Computed values

With DFT (r2SCAN), we obtain for orthorhombic Ba₂PtCuAl₄ (Amm2) a dNN(Cu–Al) of 2.50 angstrom, a dNN(Pt–Al) of 2.55 angstrom, a dNN(Ba–Pt) of 3.31 angstrom and a dNN(Ba–Cu) of 3.34 angstrom.
Calculations on orthorhombic CaZrO₃ (Pbam) with DFT (r2SCAN) yield a valence-band separation Ev1 − Ev2 of 0.00 eV.